Simulation summary

Crystal, Symmetry, Case, Functional, Remark, Result
Na₂HgSnSe₄(100), "I-4, #82", film 16.8 angstroms in thickness, r2SCAN+D3(BJ), -, ionization potential 5.85 eV
AgCd₂GaSe₄(010), "Cm, #8", film 4.2 angstroms in thickness, PBEsol, -, ionization potential 5.64 eV
CrPtNi₃, "C2/m, #12", -, r2SCAN+rVV10, -, volume 11.5 Å³ per atom
SnTeS4, P2/m, "sheet, 2 layers", HSE12s, -, electron affinity 4.99 eV
Ca₂PtSi, "R3m, #160", "Al-for-Pt substitution, site fraction 1/7", LDA, -, density of states within about 0.4 eV of the Fermi level 0.636 states/eV per atom
LaNiCuAl2, P4/nmm, "(100) surface, 6.3 Å film", PBEsol, -, theoretical band gap 0.00 eV
TaNi2Al5, I4/mmm, -, LDA, doubtful: it includes the strain energy of another functional's geometry, formation energy -0.48 eV per atom
HfCoGe₂, "P4/nmm, #129", -, HSE06, doubtful: it includes the strain energy of another functional's geometry, formation energy -0.39 eV per atom